Simulation summary

## CaAuPb (Pmmn), (021) surface plane, another cut
DFT (r2SCAN) results
work function: 4.0 eV

## CaNi4Ge2 (P42/mnm)
DFT (r2SCAN) results
volume: 14 Å³ per atom

## Na7Dy3Cl16 (P-1)
DFT (r2SCAN) results
formation energy: -2.3 eV per atom

## WS2 doped to 10^19.7 cm⁻³ with tantalum and grown at 800 °C with the anion chemical potential a fraction 0.7 of the way from the anion-poor to the anion-rich limit
VASP (PBEsol with hybrid band edges) results
log10 of the holes per cm³: 18.38
acceptor level: 0.203 eV
log10 of the solubility per cm³: 20.50
supersaturation: -0.461 eV

## KSiBO4 (P31c)
DFT (r2SCAN) results
formation energy: -2.7 eV per atom

## Ca2TiS4 (Cmmm)
DFT (r2SCAN) results
volume: 24 Å³ per atom

## CsRh2As2 (I4/mmm)
r²SCAN+rVV10 results
magnetic moment: 0.0 μB per atom

## Nb (Im-3m)
r²SCAN+rVV10 results
magnetic moment: 0.0 μB per atom

## NdRh2Si2 (I4/mmm)
DFT (r2SCAN) results
formation energy: -1.2 eV per atom

## KCuSc2Te4 (P2/m)
r²SCAN+rVV10 results
density: 5.05 g/cm³
energy above competing phases: 7 meV/atom
cohesive energy: 4.14 eV/atom

## CsPt2P2 (I4/mmm), (103) surface plane
DFT (PBE) results
surface energy: 0.1 J/m²

## Li2PtF6 (P312)
DFT (r2SCAN) results
magnetic moment: 0.0 μB per atom

## Zr2Bi (I4/mmm)
r²SCAN+rVV10 results
density: 9.30 g/cm³
energy above competing phases: 43 meV/atom
cohesive energy: 5.24 eV/atom
states at Fermi level: 0.55 per eV per atom

## B1 LiCl
DD-RSH-CAM results
calculated band gap: 9.7 eV
expt.: band gap = 9.5 eV (NaCl structure, approximate value)

## HfO2: polar orthorhombic HfO2 with 1 Si, 1 Y and 1 H added, and 2 Hf removed, structure bb7f8a
Our DFT code (PBEsol) results
energy from the start: 0.70 eV

## Li2CdSiS4 (I-42m)
r²SCAN+rVV10 results
formation energy: -1.1 eV per atom

## cubic NbC, (100) surface plane
r²SCAN+rVV10 results
surface energy: 1.9 J/m²
expt.: NbC (Fm-3m): mean surface energy = 2.35 J/m²

## Ba2CdAs2 (I4/mmm)
hybrid DFT (HSE06) results
calculated band gap: 0.8 eV

## Zr2Pd2P3 (R-3m)
DFT (r2SCAN) results
density: 6.71 g/cm³
energy above competing phases: 27 meV/atom
cohesive energy: 5.33 eV/atom
states at Fermi level: 0.75 per eV per atom

## half-Heusler LaPtBi (F-43m)
r²SCAN+rVV10 results
calculated band gap: 0.0 eV

## Y2O2BrCl (P4mm)
HSE06+D3 results
calculated least direct gap: 6.07 eV
density: 5.17 g/cm³

## Ge6XeO12 (I-43m)
DFT (r2SCAN) results
density: 3.51 g/cm³
energy above competing phases: 85 meV/atom
cohesive energy: 4.66 eV/atom

## TiNiBi (F-43m), (110) surface plane
r²SCAN+rVV10 results
work function: 4.2 eV

## Ni6SnTe2 (I4mm)
DFT (r2SCAN) results
volume: 15 Å³ per atom